Calculated properties

| formula | symmetry | case | functional | remark | base-10 logarithm of the mass-action constant for pair formation at 100 °C (dilute solution, concentrations per host atom) | base-10 logarithm of the mass-action constant for pair formation at 400 °C (dilute solution, concentrations per host atom) |
|---|---|---|---|---|---|---|
| Cu | Fm-3m | pair of substitutional Mg and S atoms on the Cu sublattice, periodic simulation cell of 108 sites | PBEsol on rescaled r²SCAN geometries | not checked against measurements; only an order of magnitude, with no vibrational entropy | 3.4 | 2.4 |